Simulation summary

Calculations on an O atom (bonded to 2 In and 1 Zn; to 3 In and 1 Zn without the defect; 1.66 Å from the defect) at interstitial H (charge -1; as a hydroxyl; nearest metals In at 2.5 Å, Zn at 2.6 Å, In at 2.7 Å, In at 2.9 Å and In at 2.9 Å) in a-InZnO (In:Zn = 2:1) with HSE06 on r2SCAN geometries (remark: such values missed their lab check; a learned potential made the glass; it may ionize in a larger cell; metals trap two of the electrons, and in HSE06 such forms are almost never as stable as charge +1; includes a lasting rearrangement of the glass) yield an oxygen-17 quadrupolar coupling C_Q of -4.35 MHz.